Computed values

At the PBEsol level, MgZnSe2 [I-42d] shows an elastic constant C33 of 69.94 GPa, an elastic constant C44 of 29.04 GPa, a Poisson's ratio (Hill average) of 0.339, a longitudinal speed of sound in a polycrystal of 4.412 km/s, a transverse speed of sound in a polycrystal of 2.176 km/s and an elastic Debye temperature of 251.3 K.

According to PBEsol, La3Ni2N3P2 [I4/mmm] has an elastic constant C33 of 337.7 GPa, an elastic constant C44 of 82.37 GPa, a Poisson's ratio (Hill average) of 0.273, a longitudinal speed of sound in a polycrystal of 6.191 km/s, a transverse speed of sound in a polycrystal of 3.462 km/s and an elastic Debye temperature of 464.2 K.

According to r2SCAN, HfCs2ClBr5 [#107] has an elastic constant C33 of 17.84 GPa, an elastic constant C44 of 7.83 GPa, a Poisson's ratio (Hill average) of 0.264, a longitudinal speed of sound in a polycrystal of 2.095 km/s, a transverse speed of sound in a polycrystal of 1.186 km/s and an elastic Debye temperature of 119.0 K.

At the PBEsol level, AlAuV4B2 [#187] shows an elastic constant C33 of 314.2 GPa, an elastic constant C44 of 104.5 GPa, a Poisson's ratio (Hill average) of 0.269, a longitudinal speed of sound in a polycrystal of 6.391 km/s, a transverse speed of sound in a polycrystal of 3.591 km/s and an elastic Debye temperature of 513.6 K.

At the PBEsol level, Al6CoLa [#123] (fixed LaCoGa6 cell) shows an elastic constant C33 of 207.1 GPa, an elastic constant C44 of 51.48 GPa, a Poisson's ratio (Hill average) of 0.273, a longitudinal speed of sound in a polycrystal of 6.577 km/s, a transverse speed of sound in a polycrystal of 3.676 km/s and an elastic Debye temperature of 468.8 K.

According to r2SCAN, Ag3NiBa2Si2 [#156] has an elastic constant C33 of 87.96 GPa, an elastic constant C44 of 13.66 GPa, a Poisson's ratio (Hill average) of 0.328, a longitudinal speed of sound in a polycrystal of 3.733 km/s, a transverse speed of sound in a polycrystal of 1.890 km/s and an elastic Debye temperature of 219.1 K.

According to PBEsol+D3(BJ), Bi2Se3 [P-3m1] has an elastic constant C33 of 76.50 GPa, an elastic constant C44 of 19.35 GPa and a Poisson's ratio (Hill average) of 0.326.

According to r2SCAN, CdRuBa2N [#123] has an elastic constant C33 of 253.7 GPa, an elastic constant C44 of 22.67 GPa, a Poisson's ratio (Hill average) of 0.291, a longitudinal speed of sound in a polycrystal of 3.866 km/s, a transverse speed of sound in a polycrystal of 2.099 km/s and an elastic Debye temperature of 235.2 K.

At the PBEsol level, MgZn2Bi2 [P-3m1] shows an elastic constant C33 of 70.94 GPa, an elastic constant C44 of 3.81 GPa, a Poisson's ratio (Hill average) of 0.427, a longitudinal speed of sound in a polycrystal of 2.649 km/s, a transverse speed of sound in a polycrystal of 0.944 km/s and an elastic Debye temperature of 109.3 K.

According to vdW-DF2, MgAs2O6 [#162] has an elastic constant C33 of 172.3 GPa, an elastic constant C44 of 53.47 GPa, a Poisson's ratio (Hill average) of 0.253, a longitudinal speed of sound in a polycrystal of 6.933 km/s, a transverse speed of sound in a polycrystal of 3.989 km/s and an elastic Debye temperature of 596.6 K.

According to r2SCAN, TaTi4W5 [P4/mmm] has an elastic constant C33 of 262.4 GPa, an elastic constant C44 of 46.52 GPa, a Poisson's ratio (Hill average) of 0.403, a longitudinal speed of sound in a polycrystal of 4.469 km/s, a transverse speed of sound in a polycrystal of 1.802 km/s and an elastic Debye temperature of 240.8 K.

At the PBEsol level, GaFe2Si [#123] shows an elastic constant C33 of 340.5 GPa, an elastic constant C44 of 145.5 GPa, a largest spin moment on one atom of 0.089 μB, a Poisson's ratio (Hill average) of 0.276, a longitudinal speed of sound in a polycrystal of 7.016 km/s and a transverse speed of sound in a polycrystal of 3.900 km/s.